First-principles data

formula  symmetry  theory  result
rhombohedral ordered BaS0.25Se0.75  R-3m  PET-MAD-S 1.6 (machine-learned potential)  elastic constant C44 30.85 GPa; Poisson's ratio (Hill average) 0.247; longitudinal speed of sound in a polycrystal 3.938 km/s; transverse speed of sound in a polycrystal 2.283 km/s; elastic Debye temperature 229.2 K
tetragonal ordered Cs2Sr2As0.5P0.5Bi  I4mm  r2SCAN+D3(BJ)+SOC  energy of mixing from Cs2Sr2AsBi and Cs2Sr2PBi in the P4mm structure -0.132 meV/atom